Calculated properties

formula	space group	system	theory	result
MnSiTb	P4/nmm	(001) slab, Tb-terminated, with Si beneath	r2SCAN	surface relaxation Δz of the outer Tb atoms (relative to the slab center, outward positive) -0.18 Å
BaCu₄FeLa₄O₁₃	P4/m	(100) slab, terminated by half a plane of Ba, with CuO beneath	r2SCAN	surface relaxation Δz of the outer Ba atoms (relative to the slab center, outward positive) -0.27 Å
CaCu₄In	F4̄3m	(110) slab, terminated by half a plane of Cu, with CaCu₂In beneath	r2SCAN	surface relaxation Δz of the outer Cu atoms (relative to the slab center, outward positive) -0.31 Å
AlCr₂Se₄	Fd3̄m	(111) slab, terminated by half a plane of Cr, with Al beneath	r2SCAN	surface relaxation Δz of the outer Cr atoms (relative to the slab center, outward positive) -0.34 Å
double perovskite IrNaNd₂O₆	-	(113̄) slab, O-terminated, with 2 O beneath	r2SCAN	surface relaxation Δz of the outer O atoms (relative to the slab center, outward positive) -0.15 Å
Cr₃O₈Sr₂	P1̄	(001) slab, Sr-terminated, with 4 O beneath	r2SCAN+U	surface relaxation Δz of the outer Sr atoms (relative to the slab center, outward positive) -0.35 Å
Ca₃HfN₆Zr₂	C2/m	(100) slab, N-terminated, with CaZr, N, N and CaHf beneath	r2SCAN	surface relaxation Δz of the outer N atoms (relative to the slab center, outward positive) -0.11 Å
double perovskite CoIrLa₂O₆	-	(010) slab, terminated by half a plane of O, with half a plane of O and La beneath	r2SCAN	surface relaxation Δz of the outer O atoms (relative to the slab center, outward positive) -0.21 Å
Fe3AlC	R-3m	(11-20) surface, ending in half a plane of Fe over FeAlC	r2SCAN	surface relaxation Δz of the outer Fe atoms (relative to the slab center, outward positive) -0.21 Å
BiInS	C2/m	(40-1) surface, ending in Bi over InS	r2SCAN+rVV10	surface relaxation Δz of the outer Bi atoms (relative to the slab center, outward positive) -0.07 Å
Ge₃Yb₂Zn₃	C2/m	(100) slab, YbZn-terminated, with Zn beneath	r2SCAN	surface relaxation Δz of the outer Zn atoms (relative to the slab center, outward positive) -0.38 Å; surface relaxation Δz of the outer Yb atoms (relative to the slab center, outward positive) 0.02 Å
NbPSe	Immm	(011) slab, Se-terminated, with P beneath	r2SCAN	surface relaxation Δz of the outer Se atoms (relative to the slab center, outward positive) 0.19 Å
Ga₂O₁₄P₄Sr	P1̄	(001) slab, terminated by half a plane of Ga, with O beneath	r2SCAN	surface relaxation Δz of the outer Ga atoms (relative to the slab center, outward positive) -0.66 Å
Mn2VGe	Fm-3m	(110) surface, ending in Mn2VGe over Mn2VGe	r2SCAN	surface relaxation Δz of the outer Mn atoms (relative to the slab center, outward positive) 0.15 Å; surface relaxation Δz of the outer V atoms (relative to the slab center, outward positive) -0.18 Å; surface relaxation Δz of the outer Ge atoms (relative to the slab center, outward positive) -0.07 Å
Cd₂SSe₂Zn	Cmc2₁	(100) slab, CdSe-terminated, with ZnS beneath	r2SCAN+rVV10	surface relaxation Δz of the outer Se atoms (relative to the slab center, outward positive) 0.21 Å; surface relaxation Δz of the outer Cd atoms (relative to the slab center, outward positive) -0.49 Å
Ba₃IrMn₂O₉	R3̄m	(101̄1) slab, terminated by half a plane of BaO, with Ba beneath	r2SCAN	surface relaxation Δz of the outer Ba atoms (relative to the slab center, outward positive) -0.22 Å; surface relaxation Δz of the outer O atoms (relative to the slab center, outward positive) -0.22 Å